Within Boltzmann equation in PET-MAD, on a structure that the potential relaxed and DFT didn't, vanadia [No. 12] (temperature: 300) is found to have a fractional contribution of the wave-like channel to κ_ph at T = 300 K from the BTE using a machine-learning potential (MLP) of 7.54 %, a MLIP-BTE ratio of four-phonon to total scattering for heat-conducting modes at T = 300 K of 16.5 %, a phonon mean free path at 50% cumulative lattice thermal conductivity at 300 K (BTE, machine-learning potential) of 12.8 nm, a lattice thermal conductivity κ_a at 300 K (Boltzmann transport, ML potential) of 4.39 W/mK, a BTE-calculated LTC along the b axis at 300 K using a machine-learning force field (MLFF) of 7.48 W/mK and a lattice thermal conductivity along the c axis at 300 K (BTE, MLIP) of 1.96 W/mK. In the lab, V2O5 (Pmmn) shows a thermal conductivity of 4.4 W/(m K) (298 K).
Within Boltzmann equation in PET-OMat, on a structure that the potential relaxed and DFT didn't, K3Na3Ni4O8 [Cm] (temperature: 300) is found to have a fractional contribution of the wave-like channel to κ_ph at T = 300 K from the BTE using a machine-learning potential (MLP) of 41.58 %, a MLIP-BTE ratio of four-phonon to total scattering for heat-conducting modes at T = 300 K of 16.7 %, a phonon mean free path at 50% cumulative lattice thermal conductivity at 300 K (BTE, machine-learning potential) of 1.4 nm, a lattice thermal conductivity κ_a at 300 K (Boltzmann transport, ML potential) of 0.46 W/mK, a BTE-calculated LTC along the b axis at 300 K using a machine-learning force field (MLFF) of 1.00 W/mK and a lattice thermal conductivity along the c axis at 300 K (BTE, MLIP) of 2.11 W/mK.
Within Boltzmann equation in PET-MAD, on a structure that the potential relaxed and DFT didn't, Al2GaAs3 [No. 119] (temperature: 300) is found to have a fractional contribution of the wave-like channel to κ_ph at T = 300 K from the BTE using a machine-learning potential (MLP) of 0.13 %, a MLIP-BTE ratio of four-phonon to total scattering for heat-conducting modes at T = 300 K of 11.9 %, a phonon mean free path at 50% cumulative lattice thermal conductivity at 300 K (BTE, machine-learning potential) of 289.3 nm, a lattice thermal conductivity κ_a at 300 K (Boltzmann transport, ML potential) of 44.14 W/mK, a BTE-calculated LTC along the b axis at 300 K using a machine-learning force field (MLFF) of 44.14 W/mK and a lattice thermal conductivity along the c axis at 300 K (BTE, MLIP) of 34.09 W/mK.
BeGa2GeN4 [I-4] (temperature: 300) was studied in Boltzmann equation in PET-MAD, on a structure that the potential relaxed and DFT didn't, where its fractional contribution of the wave-like channel to κ_ph at T = 300 K from the BTE using a machine-learning potential (MLP) equals 0.14 %, its MLIP-BTE ratio of four-phonon to total scattering for heat-conducting modes at T = 300 K equals 1.8 %, its phonon mean free path at 50% cumulative lattice thermal conductivity at 300 K (BTE, machine-learning potential) equals 221.3 nm, its lattice thermal conductivity κ_a at 300 K (Boltzmann transport, ML potential) equals 74.48 W/mK, its BTE-calculated LTC along the b axis at 300 K using a machine-learning force field (MLFF) equals 74.48 W/mK and its lattice thermal conductivity along the c axis at 300 K (BTE, MLIP) equals 67.45 W/mK.
Within Boltzmann equation in PET-MAD, on a structure that the potential relaxed and DFT didn't, B2Te2O9 [No. 13] (temperature: 300) is found to have a fractional contribution of the wave-like channel to κ_ph at T = 300 K from the BTE using a machine-learning potential (MLP) of 21.31 %, a MLIP-BTE ratio of four-phonon to total scattering for heat-conducting modes at T = 300 K of 23.2 %, a phonon mean free path at 50% cumulative lattice thermal conductivity at 300 K (BTE, machine-learning potential) of 7.7 nm, a lattice thermal conductivity κ_a at 300 K (Boltzmann transport, ML potential) of 2.67 W/mK, a BTE-calculated LTC along the b axis at 300 K using a machine-learning force field (MLFF) of 2.10 W/mK and a lattice thermal conductivity along the c axis at 300 K (BTE, MLIP) of 1.89 W/mK.
AgAlSe2 [P21/c] (temperature: 300) was studied in Boltzmann equation in PET-MAD, on a structure that the potential relaxed and DFT didn't, where its fractional contribution of the wave-like channel to κ_ph at T = 300 K from the BTE using a machine-learning potential (MLP) equals 42.82 %, its MLIP-BTE ratio of four-phonon to total scattering for heat-conducting modes at T = 300 K equals 21.0 %, its phonon mean free path at 50% cumulative lattice thermal conductivity at 300 K (BTE, machine-learning potential) equals 5.6 nm, its lattice thermal conductivity κ_a at 300 K (Boltzmann transport, ML potential) equals 0.47 W/mK, its BTE-calculated LTC along the b axis at 300 K using a machine-learning force field (MLFF) equals 0.39 W/mK and its lattice thermal conductivity along the c axis at 300 K (BTE, MLIP) equals 0.39 W/mK.
Within Boltzmann equation in PET-MAD, on a structure that the potential relaxed and DFT didn't, rutile hafnium dioxide [No. 136] (temperature: 300, grain: 20) is found to have a fractional contribution of the wave-like channel to κ_ph at T = 300 K from the BTE using a machine-learning potential (MLP) of 1.00 %, a MLIP-BTE ratio of four-phonon to total scattering for heat-conducting modes at T = 300 K of 4.0 %, a phonon mean free path at 50% cumulative lattice thermal conductivity at 300 K (BTE, machine-learning potential) of 41.4 nm, a lattice thermal conductivity κ_a at 300 K (Boltzmann transport, ML potential) of 22.00 W/mK, a BTE-calculated LTC along the b axis at 300 K using a machine-learning force field (MLFF) of 22.00 W/mK and a lattice thermal conductivity along the c axis at 300 K (BTE, MLIP) of 31.28 W/mK. Experiment gives HfO2 (phase not stated) a thermal conductivity of 1.67 W/(m K) (311 K) and a thermal conductivity of 1.14 W/(m K) (298 to 698 K).
Within Boltzmann equation in PET-MAD, on a structure that the potential relaxed and DFT didn't, gallium(II) oxide [No. 84] (temperature: 300) is found to have a fractional contribution of the wave-like channel to κ_ph at T = 300 K from the BTE using a machine-learning potential (MLP) of 0.51 %, a MLIP-BTE ratio of four-phonon to total scattering for heat-conducting modes at T = 300 K of 8.7 %, a phonon mean free path at 50% cumulative lattice thermal conductivity at 300 K (BTE, machine-learning potential) of 71.1 nm, a lattice thermal conductivity κ_a at 300 K (Boltzmann transport, ML potential) of 13.00 W/mK, a BTE-calculated LTC along the b axis at 300 K using a machine-learning force field (MLFF) of 13.00 W/mK and a lattice thermal conductivity along the c axis at 300 K (BTE, MLIP) of 36.98 W/mK.
BeB2C2 [Pmmn] (temperature: 300) was studied in Boltzmann equation in PET-MAD, on a structure that the potential relaxed and DFT didn't, where its fractional contribution of the wave-like channel to κ_ph at T = 300 K from the BTE using a machine-learning potential (MLP) equals 0.51 %, its MLIP-BTE ratio of four-phonon to total scattering for heat-conducting modes at T = 300 K equals 2.8 %, its phonon mean free path at 50% cumulative lattice thermal conductivity at 300 K (BTE, machine-learning potential) equals 169.7 nm, its lattice thermal conductivity κ_a at 300 K (Boltzmann transport, ML potential) equals 48.45 W/mK, its BTE-calculated LTC along the b axis at 300 K using a machine-learning force field (MLFF) equals 172.48 W/mK and its lattice thermal conductivity along the c axis at 300 K (BTE, MLIP) equals 196.77 W/mK.
Sc2La3P3O6N6 [No. 206] (temperature: 300) was studied in Boltzmann equation in PET-MAD, on a structure that the potential relaxed and DFT didn't, where its fractional contribution of the wave-like channel to κ_ph at T = 300 K from the BTE using a machine-learning potential (MLP) equals 12.30 %, its MLIP-BTE ratio of four-phonon to total scattering for heat-conducting modes at T = 300 K equals 2.1 %, its phonon mean free path at 50% cumulative lattice thermal conductivity at 300 K (BTE, machine-learning potential) equals 87.9 nm, its lattice thermal conductivity κ_a at 300 K (Boltzmann transport, ML potential) equals 4.98 W/mK, its BTE-calculated LTC along the b axis at 300 K using a machine-learning force field (MLFF) equals 4.98 W/mK and its lattice thermal conductivity along the c axis at 300 K (BTE, MLIP) equals 4.98 W/mK.
AlScTeO6 [No. 102] (temperature: 300) was studied in Boltzmann equation in PET-MAD, on a structure that the potential relaxed and DFT didn't, where its fractional contribution of the wave-like channel to κ_ph at T = 300 K from the BTE using a machine-learning potential (MLP) equals 2.70 %, its MLIP-BTE ratio of four-phonon to total scattering for heat-conducting modes at T = 300 K equals 2.6 %, its phonon mean free path at 50% cumulative lattice thermal conductivity at 300 K (BTE, machine-learning potential) equals 46.6 nm, its lattice thermal conductivity κ_a at 300 K (Boltzmann transport, ML potential) equals 16.34 W/mK, its BTE-calculated LTC along the b axis at 300 K using a machine-learning force field (MLFF) equals 16.34 W/mK and its lattice thermal conductivity along the c axis at 300 K (BTE, MLIP) equals 14.86 W/mK.
Pb6SrBa2Ge6O21 [No. 167] (temperature: 300) was studied in Boltzmann equation in PET-MAD, on a structure that the potential relaxed and DFT didn't, where its fractional contribution of the wave-like channel to κ_ph at T = 300 K from the BTE using a machine-learning potential (MLP) equals 43.85 %, its MLIP-BTE ratio of four-phonon to total scattering for heat-conducting modes at T = 300 K equals 11.6 %, its phonon mean free path at 50% cumulative lattice thermal conductivity at 300 K (BTE, machine-learning potential) equals 19.7 nm, its lattice thermal conductivity κ_a at 300 K (Boltzmann transport, ML potential) equals 0.69 W/mK, its BTE-calculated LTC along the b axis at 300 K using a machine-learning force field (MLFF) equals 0.69 W/mK and its lattice thermal conductivity along the c axis at 300 K (BTE, MLIP) equals 0.86 W/mK.
Within Boltzmann equation in PET-MAD, on a structure that the potential relaxed and DFT didn't, Sn3InNaGe2 [No. 5] (temperature: 300) is found to have a fractional contribution of the wave-like channel to κ_ph at T = 300 K from the BTE using a machine-learning potential (MLP) of 5.61 %, a MLIP-BTE ratio of four-phonon to total scattering for heat-conducting modes at T = 300 K of 10.8 %, a phonon mean free path at 50% cumulative lattice thermal conductivity at 300 K (BTE, machine-learning potential) of 71.8 nm, a lattice thermal conductivity κ_a at 300 K (Boltzmann transport, ML potential) of 1.99 W/mK, a BTE-calculated LTC along the b axis at 300 K using a machine-learning force field (MLFF) of 1.45 W/mK and a lattice thermal conductivity along the c axis at 300 K (BTE, MLIP) of 1.76 W/mK.
Be2GeS4 [I-42m] (temperature: 300, grain: 20) was studied in Boltzmann equation in PET-MAD, on a structure that the potential relaxed and DFT didn't, where its fractional contribution of the wave-like channel to κ_ph at T = 300 K from the BTE using a machine-learning potential (MLP) equals 0.00 %, its MLIP-BTE ratio of four-phonon to total scattering for heat-conducting modes at T = 300 K equals 3.0 %, its phonon mean free path at 50% cumulative lattice thermal conductivity at 300 K (BTE, machine-learning potential) equals 133.9 nm, its lattice thermal conductivity κ_a at 300 K (Boltzmann transport, ML potential) equals 23.71 W/mK, its BTE-calculated LTC along the b axis at 300 K using a machine-learning force field (MLFF) equals 23.71 W/mK and its lattice thermal conductivity along the c axis at 300 K (BTE, MLIP) equals 31.08 W/mK.
Within Boltzmann equation in PET-MAD, on a structure that the potential relaxed and DFT didn't, Mo2WMg2O8 [No. 36] (temperature: 300) is found to have a fractional contribution of the wave-like channel to κ_ph at T = 300 K from the BTE using a machine-learning potential (MLP) of 2.01 %, a MLIP-BTE ratio of four-phonon to total scattering for heat-conducting modes at T = 300 K of 2.6 %, a phonon mean free path at 50% cumulative lattice thermal conductivity at 300 K (BTE, machine-learning potential) of 83.2 nm, a lattice thermal conductivity κ_a at 300 K (Boltzmann transport, ML potential) of 17.35 W/mK, a BTE-calculated LTC along the b axis at 300 K using a machine-learning force field (MLFF) of 18.52 W/mK and a lattice thermal conductivity along the c axis at 300 K (BTE, MLIP) of 8.58 W/mK.
Within Boltzmann equation in PET-MAD, on a structure that the potential relaxed and DFT didn't, CaLiN [No. 198] (temperature: 300) is found to have a fractional contribution of the wave-like channel to κ_ph at T = 300 K from the BTE using a machine-learning potential (MLP) of 5.83 %, a MLIP-BTE ratio of four-phonon to total scattering for heat-conducting modes at T = 300 K of 3.0 %, a phonon mean free path at 50% cumulative lattice thermal conductivity at 300 K (BTE, machine-learning potential) of 26.3 nm, a lattice thermal conductivity κ_a at 300 K (Boltzmann transport, ML potential) of 6.13 W/mK, a BTE-calculated LTC along the b axis at 300 K using a machine-learning force field (MLFF) of 6.13 W/mK and a lattice thermal conductivity along the c axis at 300 K (BTE, MLIP) of 6.13 W/mK.